DFT results

first transition state in the aqueous cleavage of the Ge-H bond of GeH2(GeH3)-H (a cluster model of germanium) by NH2O⁻, 3 further explicit waters, etchant at 1 mol/L, associative path; at this point: Ge-O forms and H transfer by B3LYP-D4/C-PCM => Ge–H distance to the leaving group 1.553 Å, imaginary frequency magnitude 58 cm-1, germanium–oxygen separation along the forming bond 2.095 Å, angle between the incoming and leaving groups at the reaction center 82 °